Calculated properties

Crystal & Symmetry & Functional & Result \\
\hline
GdN$_3$W & P2$_1$/m, #11 & r2SCAN & electrons per atom (filled shells, N 2p) 4.1; band centre from the valence band top (filled shells, N 2p) -2.48 eV \\
C10H8CdClN3O2 & No. 2 & r2SCAN+rVV10 & elastic constant (C24) -0.1 GPa; elastic constant (C25) -0.8 GPa; elastic constant (C26) -4.3 GPa; elastic constant (C34) 0.9 GPa; elastic constant (C35) 2.0 GPa; elastic constant (C36) -1.0 GPa \\
CaO$_8$P$_2$Ti & C2/m, #12 & r2SCAN shifted to the HSE06 gap & refractive index at 589 nm (along b) 1.82; refractive index at 589 nm (at 22° from c) 1.83; refractive index at 589 nm (at 23° from a) 1.90 \\
CaMnO$_4$Si & Cmcm, #63 & HSE06 & sizes of the largest moments within atomic spheres (Mn) 4.09 μB \\